First-principles data

compound	space group	experiment	functional	remark	result
Ba$_{3}$Fe$_{6}$O$_{6}$(AsO$_{3}$)$_{2}$(AsO$_{4}$)$_{2}$	#2	-	r²SCAN+U	the magnetic order is undecided	maximum on-site magnetic moment 3.98 μ_B; net magnetization 0.00 T; ferromagnetic stabilization energy relative to the lowest competing magnetic order -99 meV per magnetic atom
LaMn3C	R-3m	-	r2SCAN	-	maximum on-site magnetic moment 3.10 μ_B; net magnetization 0.00 T; absolute value of the spin polarization at E$_{F}$ 0.00 %; ferromagnetic stabilization energy relative to the lowest competing magnetic order -29.8 meV per magnetic atom
GdTaB4	P6/mmm	-	r2SCAN	the magnetic order is undecided	maximum on-site magnetic moment 7.00 μ_B; net magnetization 0.00 T; absolute value of the spin polarization at E$_{F}$ 0.00 %; ferromagnetic stabilization energy relative to the lowest competing magnetic order -3 meV per magnetic atom
YFe4Si2	Pnnm	-	r2SCAN	-	maximum on-site magnetic moment 2.58 μ_B; net magnetization 1.07 T; absolute value of the spin polarization at E$_{F}$ 24 %; ferromagnetic stabilization energy relative to the lowest competing magnetic order 8 meV per magnetic atom
Ba$_{2}$Zn$_{4}$Mn$_{2}$As$_{2}$Te$_{5}$	#119	-	r²SCAN+rVV10	-	maximum on-site magnetic moment 3.97 μ_B; net magnetization 0.00 T; ferromagnetic stabilization energy relative to the lowest competing magnetic order -426 meV per magnetic atom
Mn$_{2}$Pd	#65	-	r2SCAN	-	maximum on-site magnetic moment 4.03 μ_B; net magnetization 0.00 T; absolute value of the spin polarization at E$_{F}$ 0.00 %; ferromagnetic stabilization energy relative to the lowest competing magnetic order -159 meV per magnetic atom
Pb$_{2}$Fe$_{2}$O$_{5}$	#60	-	r2SCAN	-	maximum on-site magnetic moment 3.46 μ_B; net magnetization 0.00 T; ferromagnetic stabilization energy relative to the lowest competing magnetic order -350 meV per magnetic atom
ZrFe$_{4}$Al$_{8}$	#139	-	r2SCAN	-	maximum on-site magnetic moment 1.89 μ_B; net magnetization 0.40 T; absolute value of the spin polarization at E$_{F}$ 8 %; ferromagnetic stabilization energy relative to the lowest competing magnetic order 14 meV per magnetic atom
NiPd$_{2}$Hg	#123	-	r2SCAN	-	maximum on-site magnetic moment 1.01 μ_B; net magnetization 0.00 T; absolute value of the spin polarization at E$_{F}$ 0.00 %; ferromagnetic stabilization energy relative to the lowest competing magnetic order -5 meV per magnetic atom
Fe$_{2}$Co$_{2}$B	#6	Fe2Co2B (amorphous): saturation magnetisation 1.499 T	r2SCAN	the magnetic order is undecided	maximum on-site magnetic moment 3.10 μ_B; net magnetization 1.86 T; absolute value of the spin polarization at E$_{F}$ 16 %; ferromagnetic stabilization energy relative to the lowest competing magnetic order 0.0 meV per magnetic atom
NiCoIr$_{2}$O$_{6}$	#47	-	r²SCAN+U	the magnetic order is undecided	maximum on-site magnetic moment 2.60 μ_B; net magnetization 0.15 T; absolute value of the spin polarization at E$_{F}$ 6 %; ferromagnetic stabilization energy relative to the lowest competing magnetic order -46.5 meV per magnetic atom
MnScO$_{3}$	#8	MnScO3 (hexagonal YMnO3 type, P63cm): ordered moment 4 μB (for Mn, approximate, neutron diffraction)	r2SCAN	-	maximum on-site magnetic moment 3.11 μ_B; net magnetization 0.00 T; ferromagnetic stabilization energy relative to the lowest competing magnetic order -58.9 meV per magnetic atom
Fe$_{3}$O(HPO$_{4}$)$_{2}$(OH)$_{3}$	#8	-	r²SCAN+U+rVV10	the magnetic order is undecided	maximum on-site magnetic moment 3.93 μ_B; net magnetization 0.23 T; ferromagnetic stabilization energy relative to the lowest competing magnetic order -116 meV per magnetic atom
FeGaGe2	Cmmm	-	r2SCAN	-	maximum on-site magnetic moment 1.86 μ_B; net magnetization 0.00 T; absolute value of the spin polarization at E$_{F}$ 0.00 %; ferromagnetic stabilization energy relative to the lowest competing magnetic order -82 meV per magnetic atom
Ba$_{2}$HfNbTe$_{6}$	#11	-	r²SCAN+rVV10	the magnetic order is undecided	maximum on-site magnetic moment 0.91 μ_B; net magnetization 0.04 T; absolute value of the spin polarization at E$_{F}$ 83 %; ferromagnetic stabilization energy relative to the lowest competing magnetic order 0.0 meV per magnetic atom
CaMg$_{5}$Ni$_{2}$O$_{8}$	#139	-	r2SCAN	-	maximum on-site magnetic moment 1.57 μ_B; net magnetization 0.00 T; ferromagnetic stabilization energy relative to the lowest competing magnetic order -188.1 meV per magnetic atom